Computed values

| formula | symmetry | system | method | average volume per atom [Å³ per atom] |
|---|---|---|---|---|
| monoclinic Co1 Hf1 Nb1 Si2 | C2/m | +3% (010) biaxial strain | PET-OMat-S (machine-learned potential) | 15.3 |
| Ti3Pd5 | P4/mmm | - | rev-vdW-DF2 | 15.4 |
| triclinic Os2 S1 Sb2 Te1 | P-1 | -2.4% axial strain in the [010] direction | PBEsol | 20.0 |
| rhombohedral Li7 O6 Ta1 | R3 | - | r2SCAN | 9.1 |
| monoclinic As1 Bi1 P4 Y6 | C2/m | - | r2SCAN | 24.6 |
| tetragonal Cu1 Ge3 Sr1 | I4mm | - | HSE06 | 20.2 |
| cubic Ag1 Ti1 Zn2 | Fm-3m | - | HSE06 | 15.5 |
| Hf5Zn2Al | I4/mmm | - | BEEF-vdW | 19.4 |